DFT results

## ZrTiRh$_{2}$Sb$_{2}$ in Pm
r²SCAN results
number of electrons in occupied 4d states per Zr atom: 3.0
DOS-weighted average of E − E$_{VBM}$ over occupied Zr 4d states: -2.24 eV
number of electrons in occupied 3d states per Ti atom: 2.8
DOS-weighted average of E − E$_{VBM}$ over occupied Ti 3d states: -1.63 eV
number of electrons in occupied 4d states per Rh atom: 8.4
DOS-weighted average of E − E$_{VBM}$ over occupied Rh 4d states: -2.84 eV

## Y$_{4}$TeSe$_{5}$ in C2/m
r2SCAN+rVV10 results
band gap pressure coefficient: -125 meV/GPa
computed change in band gap per unit volumetric strain: 4.64 eV
computed rate of change of the minimum vertical gap with the natural logarithm of volume: 4.47 eV
inverse volume compressibility: 37.2 GPa

## NpBr$_{3}$Cl in Pmma
r2SCAN+rVV10 results
V/N: 33.1 Å3/atom

## BaCu$_{2}$HfSe$_{4}$ in I222
r2SCAN+rVV10 results
average Bader volume of Ba: 28.1 Å3
average Bader volume of Cu: 16.7 Å3
average Bader volume of Hf: 15.2 Å3
average Bader volume of Se: 33.2 Å3

## YRu2Si2 in I4/mmm
r²SCAN results
V$_{zz}$(Y): -9.42 ×10²¹ V/m²
η$_{Q}$(Y): 0.00
V$_{zz}$(Ru): 6.22 ×10²¹ V/m²
η$_{Q}$(Ru): 0.00
magnitude of the Ru quadrupole coupling constant: 69.2 MHz
highest Ru NQR frequency: 20.8 MHz

## Cr$_{3}$B$_{7}$O$_{13}$F in F$\bar{4}$3c
r2SCAN+U results
average Bader volume of Cr: 12.7 Å3
average Bader volume of B: 1.1 Å3
average Bader volume of O: 11.8 Å3
average Bader volume of F: 20.9 Å3

## ScMg$_{2}$Au$_{2}$Zn$_{2}$ in R$\bar{3}$m
r²SCAN results
number of electrons in occupied 3d states per Sc atom: 2.2
centroid of the occupied Sc 3d PDOS (E$_{F}$ = 0): -1.98 eV
number of electrons in occupied 5d states per Au atom: 9.7
centroid of the occupied Au 5d PDOS (E$_{F}$ = 0): -5.23 eV
number of electrons in occupied 3d states per Zn atom: 10
centroid of the occupied Zn 3d PDOS (E$_{F}$ = 0): -7.45 eV

## Rb$_{4}$Y$_{3}$PaSe$_{8}$ in R$\bar{3}$m
r2SCAN+rVV10 results
spontaneous magnetization: 0.044 T
spin polarization at the Fermi level: 68 %

## MnP$_{2}$S$_{6}$ in C2/c
r²SCAN results
Weiss temperature: -67 K

## La6Ir2In in C2/m
r²SCAN results
V$_{zz}$(In): -2.22 ×10²¹ V/m²
η$_{Q}$(In): 0.31
magnitude of the In quadrupole coupling constant: 41.4 MHz
highest In NQR frequency: 6.84 MHz

## C15 TaBe$_{2}$
r²SCAN results
remark: metallic, and in good metals electrons carry most of the heat
Pugh ratio (K/G): 1.30
longitudinal speed of sound: 6.06 km s⁻¹
sound velocity v$_{T}$ (shear mode): 3.74 km s⁻¹
mean sound speed: 4.12 km s⁻¹
Debye temperature T$_{D}$: 544 K
lower limit of lattice thermal conductivity: 1.5 W/(m·K)

## BaSr$_{2}$Ca$_{2}$ in P4/mbm
r²SCAN results
number of electrons in occupied 5p states per Ba atom: 6.0
centroid of the occupied Ba 5p PDOS (E$_{F}$ = 0): -14.82 eV

## AgCdAlF$_{6}$ in P$\bar{3}$1c
r²SCAN results
Al–F nearest-neighbor distance: 1.82 angstrom
Cd–F nearest-neighbor distance: 2.24 angstrom
Ag–F nearest-neighbor distance: 2.47 angstrom

## CaRu$_{2}$Sb$_{3}$ in Cmcm
r²SCAN results
imaginary part of the interband dielectric function at 3 eV: 13
imaginary part of the interband dielectric function at 5 eV: 11

## CaMgPt$_{2}$P$_{2}$ in Pmc2$_{1}$
r²SCAN results
V$_{zz}$(Ca): 1.54 ×10²¹ V/m²
η$_{Q}$(Ca): 0.29
magnitude of the Ca quadrupole coupling constant: 1.52 MHz
highest Ca NQR frequency: 0.323 MHz
V$_{zz}$(Mg): -0.79 ×10²¹ V/m²
η$_{Q}$(Mg): 0.53

## Sc$_{4}$CPS$_{2}$ in P2/m
r²SCAN results
V$_{zz}$(C): -0.11 ×10²¹ V/m²
η$_{Q}$(C): 0.98
V$_{zz}$(P): -0.42 ×10²¹ V/m²
η$_{Q}$(P): 0.85

## Rb$_{8}$O$_{5}$ in C2/m
HSE06 results
computed band-gap energy: 0.00 eV

## WTl3Br2Cl6 in P-1, triclinic
r2SCAN+U+rVV10 results
effective mass of holes at 29° to the bc-plane normal: 0.42 m_0
[11$\bar{1}$] hole mass: 2.3 m_0
hole mass m$_{h}$ at 8 degrees from [011]: 2.5 m_0

## Fe$_{10}$OF$_{19}$ in Amm2
r2SCAN+U results
m$_{e}$* (DOS): 17 m_0
electron effective density of states (Nc) at 300 K: 1.8e+21 per cm³
E(next same-spin CB) − E(lowest CB): 0.13 eV
energy distance to the bottom of the conduction band of opposite spin: 1.49 eV
DOS effective mass m*$_{DOS}$ (holes): 14 m_0
valence band effective density of states N$_{v}$ at 300 K: 1.4e+21 per cm³

## SrNi$_{4}$Sb$_{2}$ in R$\bar{3}$m
r²SCAN results
V/N: 17.9 Å3/atom

## HfZr$_{2}$Se$_{6}$ in P$\bar{3}$1m
r2SCAN+rVV10 results
m$_{e}$*: 0.56 m_0

## LiLaCl$_{4}$ in I4$_{1}$/a
HSE06 results
computed band-gap energy: 6.21 eV

## Ta3B2S in P63/mmc
r²SCAN results
real part of the relative permittivity at 633 nm: 2.1
imaginary part of the dielectric constant at a wavelength of 633 nm: 19

## LaCoGa in Pnma
r²SCAN results
average Bader volume of La: 22.4 Å3
average Bader volume of Co: 17.4 Å3
average Bader volume of Ga: 20.4 Å3

## 9R Na
r²SCAN results
g(E$_{F}$): 0.45 per eV per atom

## NaTl3Zn2F8 in P-3m1
r²SCAN results
average partial charge on sodium by Bader partitioning: 0.90 e
average partial charge on thallium by Bader partitioning: 0.88 e
average partial charge on zinc by Bader partitioning: 1.43 e
average partial charge on fluorine by Bader partitioning: -0.80 e

## Sc$_{2}$Co$_{5}$GeB$_{2}$ in P4/mbm
r²SCAN results
g(E$_{F}$): 0.26 per eV per atom

## Fe$_{2}$WSi in P4/mmm
r²SCAN results
computed E$_{g}$ (with SOC): 0.00 eV

## MgZnBr$_{4}$ in C2/m
r2SCAN+rVV10 results
V/N: 25.7 Å3/atom

## MnTiV$_{2}$O$_{6}$ in P1
r2SCAN+U results
valence band effective density of states N$_{v}$ at 300 K: 3.4e+20 per cm³
valence-band separation E$_{v1}$ − E$_{v2}$ within the VBM spin channel: 0.06 eV
energy spacing ΔE between the α- and β-spin valence-band tops: 0.68 eV

## Ba$_{4}$GeP in P4/mmm
r²SCAN results
remark: metallic, and in good metals electrons carry most of the heat
Pugh ratio (K/G): 2.22
longitudinal speed of sound: 3.11 km s⁻¹
sound velocity v$_{T}$ (shear mode): 1.65 km s⁻¹
mean sound speed: 1.84 km s⁻¹
Debye temperature T$_{D}$: 160 K
lower limit of lattice thermal conductivity: 0.30 W/(m·K)

## NdAuAs2 in Pnma
r²SCAN results
elastic constant C$_{11}$: 100 GPa
elastic constant C$_{12}$: 62.4 GPa
elastic constant C$_{13}$: 36.4 GPa
elastic constant C$_{22}$: 157 GPa
elastic constant C$_{23}$: 61.1 GPa
elastic constant C$_{33}$: 107 GPa